First-principles data

formula	symmetry	system	functional	surface formation energy [J/m²]
Pd2Se	Pnma	(111) surface	DFT (r2SCAN)	0.5
TiMgHo2O6	P2_1/c	(111) slab	DFT (r2SCAN)	1.4
WTiB2	Amm2	(111) slab	DFT (r2SCAN)	3.3
Sc2O	P-3m1	(01-11) slab	DFT (r2SCAN)	1.1
Zn5Ca	P6/mmm	(10-11) slab	DFT (r2SCAN)	1.1
Rb2RuO4 (rubidium ruthenate(VI))	Pnma	(102) slab	DFT (r2SCAN)	0.3
Sc3BiTe2	R-3m	(01-18) slab	DFT (r2SCAN)	0.7
Zn2NI	Pnma	(101) surface	DFT (r2SCAN)	0.5
NaC10NF14	P-1	(010) slab	DFT (r2SCAN)	0.0
perovskite GaHoO3	-	(100) slab	r²SCAN+rVV10	1.8
V3Te	Pm-3n	(100) slab	DFT (r2SCAN)	1.9
Zr3Y2Si4	P4_12_12	(100) slab	DFT (r2SCAN)	1.8
Sr2RhHfO6	P21/c	(110) surface	DFT (r2SCAN)	1.3
Cd5Ag5Sr2	Cmmm	(130) slab	DFT (r2SCAN)	0.8
Ba3O2Cl	C2/m	(10-1) slab	DFT (r2SCAN)	0.3
GaLa3O	Pm-3m	(210) slab	r²SCAN+rVV10	1.2